Q: What does LC-ωPBE-D3(BJ)/SMD//B3LYP-D4 give for F⁻ attack on an In(OH)F(H2O)-OIn(OH)2(H2O) cluster representing In2O3 with In–O bond rupture in aqueous medium (3 additional explicit H₂O, etchant at 1 mol L⁻¹, path starting with binding of the new group at the metal center) (remark: this method missed its lab check; includes the metal's uptake of water; the metal may hold too few waters; forms with a further bridge, which can be much lower, were left out)?
A: The G_rel of the reactant complex (RC) at 25 °C, with the infinitely separated reactants set to zero is -32.1 kJ mol⁻¹, the Gibbs free energy change at 25 °C from the separated reactants to transition state 1 (In-F bond-forming step) is -6.7 kJ mol⁻¹, the G(intermediate) − G(separated reactants) at 25 °C (bond intact, new non-aqua ligand on the metal) is -41.8 kJ mol⁻¹ and the Gibbs energy ΔG of the post-reactive complex relative to the reactants at infinite separation (25 °C) is -9.1 kJ mol⁻¹.

Task: estimate the r2SCAN-D4/SMD//B3LYP-D4 result for the aqueous cleavage of the B-O bond of [B(OH)F2-OSiH3]⁻ (a cluster model of borosilicate glass) by HF2⁻ (3 further explicit waters, etchant at 1 mol/L, dissociative path) (remark: this method missed its lab check; continuum solvation is poor at so high a charge).
Answer: G_rel of the reactant complex (RC) at 25 °C, with the infinitely separated reactants set to zero 16.1 kJ mol⁻¹, free energy of the bond-cleaved intermediate (no replacement group bound) with respect to the isolated reactants at 25 °C 73.4 kJ mol⁻¹ and Gibbs energy ΔG of the post-reactive complex relative to the reactants at infinite separation (25 °C) 3.6 kJ mol⁻¹

Q: What does LC-ωPBE-D3(BJ)/SMD//B3LYP-D4 give for HF attack on cluster-modeled low-k organosilicate (Si(OSiH3)(CH3)2-OSiH3) in water with Si-O bond rupture (3 additional explicit H₂O, etchant at 1 mol L⁻¹, associative reaction path) (remark: this method missed its lab check)?
A: The G_rel of the reactant complex (RC) at 25 °C, with the infinitely separated reactants set to zero is 27.5 kJ mol⁻¹, the Gibbs free energy of the first transition state (Si-F bond formation and 2 H transfers) relative to the separated reactants at 25 °C is 90.5 kJ mol⁻¹, the G(adduct intermediate) − G(separated reactants) at 25 °C is 84.4 kJ mol⁻¹, the Gibbs energy change from the separated reactants to transition state 2 (Si–O bond scission accompanied by 2 hydrogen transfers) at 25 °C is 90.1 kJ mol⁻¹ and the Gibbs energy ΔG of the post-reactive complex relative to the reactants at infinite separation (25 °C) is 26.7 kJ mol⁻¹.

Q: What does r2SCAN-D4/SMD//B3LYP-D4 give for the aqueous cleavage of the Si-O bond of SiF2-O in the ring SiF2O(SiH2O)4 (a cluster model of SiO2) by H3PO4 (3 additional explicit H₂O, etchant at 1 mol L⁻¹, associative reaction path) (remark: this method missed its lab check)?
A: The G_rel of the reactant complex (RC) at 25 °C, with the infinitely separated reactants set to zero is 19.4 kJ mol⁻¹, the Gibbs free energy change at 25 °C from the separated reactants to transition state 1 (Si-O bond-forming step) is 26.3 kJ mol⁻¹, the relative free energy ΔG of the adduct IM1 at 25 °C (separated reactants taken as zero) is 16.9 kJ mol⁻¹, the Gibbs energy ΔG of the 2nd intermediate (addition complex) relative to the infinitely separated reactants at 25 °C is 39.6 kJ mol⁻¹, the G(TS3, Si-O breaking) − ΣG(isolated reactants) at 25 °C is 46.4 kJ mol⁻¹ and the Gibbs energy ΔG of the post-reactive complex relative to the reactants at infinite separation (25 °C) is 34.7 kJ mol⁻¹.

Q: What does PBE0-D3(BJ)/SMD//B3LYP-D4 give for the aqueous cleavage of the W-O bond of WO2(OH)-OWO2OH (a cluster model of WO3) by NH2OH (by its O) (3 further explicit waters, etchant at 1 mol/L, a path on which the metal first binds the new group) (remark: this method missed its lab check; includes the metal's uptake of water; the metal may hold too few waters; forms with a further bridge, which can be much lower, were left out)?
A: The G_rel of the reactant complex (RC) at 25 °C, with the infinitely separated reactants set to zero is -47.5 kJ mol⁻¹, the Gibbs free energy of the first transition state (W-O bond formation and H transfer) relative to the separated reactants at 25 °C is -19.6 kJ mol⁻¹, the free-energy difference at 25 °C (first intermediate, with the bond intact and a non-water entering group attached to the metal, minus separated reactants) is -47.4 kJ mol⁻¹, the Gibbs free energy of the second transition state (H transfer) relative to the separated reactants at 25 °C is -8.6 kJ mol⁻¹, the second-intermediate free energy referenced to the free reactants (bond not yet broken, entering group other than water bonded to the metal, 25 °C) is -17.1 kJ mol⁻¹ and the Gibbs energy ΔG of the post-reactive complex relative to the reactants at infinite separation (25 °C) is -9.0 kJ mol⁻¹.

Task: estimate the PBE0-D3(BJ)/SMD//B3LYP-D4 result for the aqueous hydrolysis of the Si-N bond of Si(NHSiH3)2(OH)-NHSiH3 (Si3N4 cluster model) assisted by ethylenediamine (EDA) (3 additional explicit H₂O, etchant at 1 mol L⁻¹, associative reaction path) (remark: this method missed its lab check).
Answer: G_rel of the reactant complex (RC) at 25 °C, with the infinitely separated reactants set to zero 5.4 kJ mol⁻¹, Gibbs free energy change at 25 °C from the separated reactants to transition state 1 (Si-O bond-forming step) 66.5 kJ mol⁻¹, relative free energy ΔG of the adduct IM1 at 25 °C (separated reactants taken as zero) 57.5 kJ mol⁻¹, Gibbs energy ΔG of the 2nd intermediate (addition complex) relative to the infinitely separated reactants at 25 °C 47.3 kJ mol⁻¹, Gibbs energy ΔG of transition state 3 (hydrogen transfer step) with respect to infinitely separated reactants at 25 °C 59.8 kJ mol⁻¹ and G_rel of the 3rd intermediate (adduct, T = 25 °C, zero at isolated reactants) 35.2 kJ mol⁻¹

Task: estimate the ωB97M-V/SMD//B3LYP-D4 result for Si–Ge bond oxidation by peracetic acid in water (SiH(GeH3)2–GeH3 cluster model of SiGe) (3 additional explicit water molecules, 1 M etchant, stepwise oxidation) (remark: this method missed its lab check).
Answer: G_rel of the reactant complex (RC) at 25 °C, with the infinitely separated reactants set to zero 21.8 kJ mol⁻¹, Gibbs free energy of the first transition state (Si-O bond formation and 2 H transfers) relative to the separated reactants at 25 °C 97.2 kJ mol⁻¹, G(adduct intermediate) − G(separated reactants) at 25 °C 95.4 kJ mol⁻¹, Gibbs energy of the second transition state relative to the separated reactants (Ge-O forms, Si-Ge breaks, O-O breaks and 2 H transfers, 25 °C) 121.2 kJ/mol and Gibbs energy ΔG of the post-reactive complex relative to the reactants at infinite separation (25 °C) -390.8 kJ mol⁻¹

Task: estimate the LC-ωPBE-D3(BJ)/SMD//B3LYP-D4 result for hydrolytic cleavage of the niobium–oxygen bond of the Nb2O5 model compound NbO(OH)2-ONbO(OH)2 by H2O in an aqueous medium (3 extra explicit H2O, pure water, hydrolysis reaction) (remark: this method missed its lab check; includes the metal's uptake of water; the metal may hold too few waters; forms with a further bridge, which can be much lower, were left out).
Answer: G_rel of the reactant complex (RC) at 25 °C, with the infinitely separated reactants set to zero -12.8 kJ mol⁻¹, free energy change from the separate reactants to the Nb-O bond-breaking transition state at 25 °C 36.4 kJ mol⁻¹ and Gibbs energy ΔG of the post-reactive complex relative to the reactants at infinite separation (25 °C) 25.4 kJ mol⁻¹

Task: estimate the r2SCAN-D4/SMD//B3LYP-D4 result for the aqueous cleavage of the B-O bond of [BF3-OH]⁻ by HF with H3O⁺ (microsolvated by 3 additional H2O, c(preassociated etchant) = 1 mol/L, direct path without an adduct) (remark: this method missed its lab check).
Answer: G_rel of the reactant complex (RC) at 25 °C, with the infinitely separated reactants set to zero -4.7 kJ mol⁻¹, ΔG‡ relative to separated reactants (B-F forming, B-O breaking, H transfer, 25 °C) 78.3 kJ mol⁻¹ and Gibbs energy ΔG of the post-reactive complex relative to the reactants at infinite separation (25 °C) -26.4 kJ mol⁻¹

Q: What does ωB97M-V/SMD//B3LYP-D4 give for the aqueous cleavage of the Si-N bond of Si(OSiH3)(NH2)2-NHSiH3 (a cluster model of silicon oxynitride) by OH⁻ (3 further explicit waters, etchant at 1 mol/L, associative path) (remark: this method missed its lab check)?
A: The G_rel of the reactant complex (RC) at 25 °C, with the infinitely separated reactants set to zero is 27.2 kJ mol⁻¹, the Gibbs free energy change at 25 °C from the separated reactants to transition state 1 (Si-O bond-forming step) is 55.3 kJ mol⁻¹, the relative free energy ΔG of the adduct IM1 at 25 °C (separated reactants taken as zero) is 14.8 kJ mol⁻¹, the Gibbs free energy of the second transition state (H transfer) relative to the separated reactants at 25 °C is 52.2 kJ mol⁻¹, the Gibbs energy ΔG of the 2nd intermediate (addition complex) relative to the infinitely separated reactants at 25 °C is 52.1 kJ mol⁻¹ and the Gibbs energy ΔG of the post-reactive complex relative to the reactants at infinite separation (25 °C) is -20.7 kJ mol⁻¹.

Q: What does PBE0-D3(BJ)/SMD//B3LYP-D4 give for the aqueous cleavage of the Si-O bond of SiH(OH)2-OSiH3 (a cluster model of hydrogen silsesquioxane) by acid hydrolysis with H3O⁺ (3 additional explicit H₂O, etchant at 1 mol L⁻¹, associative reaction path) (remark: this method missed its lab check; probably too high, as the hydronium must stay beside the bond)?
A: The G_rel of the reactant complex (RC) at 25 °C, with the infinitely separated reactants set to zero is 27.8 kJ mol⁻¹, the Gibbs free energy of the first transition state (Si-O bond formation and H transfer) relative to the separated reactants at 25 °C is 84.1 kJ mol⁻¹, the G(adduct intermediate) − G(separated reactants) at 25 °C is 80.7 kJ mol⁻¹, the relative Gibbs energy of TS2 (Si-O cleavage and H transfer, 25 °C, separated reactants = 0) is 80.5 kJ mol⁻¹ and the Gibbs energy ΔG of the post-reactive complex relative to the reactants at infinite separation (25 °C) is 41.0 kJ mol⁻¹.

Q: What does r2SCAN-D4/SMD//B3LYP-D4 give for the aqueous oxidation of the Si-Si bond of SiH2-SiH2 in the ring SiH2(SiH2)3 (a cluster model of amorphous silicon) by peracetic acid (3 additional explicit water molecules, 1 M etchant, stepwise oxidation) (remark: this method missed its lab check)?
A: The G_rel of the reactant complex (RC) at 25 °C, with the infinitely separated reactants set to zero is 28.7 kJ mol⁻¹, the free energy ΔG_int at 25 °C of the reaction intermediate prior to bond scission relative to the free reactants is 65.1 kJ mol⁻¹, the Gibbs free energy of TS2 (Si–O bond formation, Si–Si and O–O bond cleavage, 2 H transfers) relative to the separated reactants at 25 °C is 55.2 kJ mol⁻¹ and the Gibbs energy ΔG of the post-reactive complex relative to the reactants at infinite separation (25 °C) is -491.5 kJ mol⁻¹.